Calculated properties

| Formula | Space group | Case | Method | Remark | Result |
|---|---|---|---|---|---|
| AlGa5P6 | P1, No. 1 | neutral antisite P on the Ga sublattice (P(Ga)) (site 5 of 5), 24-atom supercell | DFT (PBE) | - | mean radial displacement of the defect's first coordination shell (positive outward) 0.007 Å; maximum host-atom displacement Δr_max 0.078 Å |
| TiWO4 | Cmmm, No. 65 | - | MACE-MPA-0 (machine-learned potential) | doubtful: it relaxed to a cell whose proportions differ from the given one's by over 8% | volume per atom 11.6 Å³/atom |